Calculations on Cd2OS (110) (space group I-42d) (5.8-Å-thick slab) with DFT-PBEsol yield an E_surf of 0.57 J/m^2.
Calculations on a neutral vacancy on the Sb sublattice (5-fold site) in zirconium palladium antimonide Zr2PdSb3 (space group P-4m2) (relative to the pure elements, supercell of 24 atoms) with DFT-r2SCAN yield an E_form of 2.43 eV.
With DFT-PBEsol, we obtain for the (101) face of Hf-Ni-Ga compound Hf2Ni2Ga (space group P4/mbm) (11.8-Å-thick slab) a calculated band gap of 0.00 eV.
With DFT-HSE06, we obtain for the (001) face of plutonium boride PuB12 (space group Fm-3m) (7.4-Å-thick slab) a work function φ of 5.27 eV.
Calculations on a neutral I-on-Ca antisite (next to 2 Bi, 2 I and 2 Te) in Ca4BiTe2I (space group I4/mmm) (32-atom cell) with DFT-HSE06 yield a calculated largest Eg near the Fermi energy of 1.491 eV, a calculated HOMO-LUMO energy gap ΔEHL of 0.000 eV, a net μ_spin per cell of 1 μB and a maximum site-projected spin moment of 0.254 μB.
Calculations on a Te dopant on a B site in platinum boride Pt2B (space group P63/mmc) (1 in every 8 substituted) with optB86b-vdW yield a density of states N(E) averaged over approximately EF ± 0.4 eV of 0.470 states/eV per atom.
With DFT-HSE06, we obtain for a neutral vacancy on the Si sublattice (site 4 of 5) in Ge9Si5 (space group Cm) (42-atom supercell) a calculated largest Eg near the Fermi energy of 0.293 eV and a calculated HOMO-LUMO energy gap ΔEHL of 0.000 eV.
Calculations on the Ag-Au-Al compound AgAuAl2 (space group P-1) with PET-OMat-S (machine-learned potential) yield an enthalpy of formation of -0.23 eV atom⁻¹.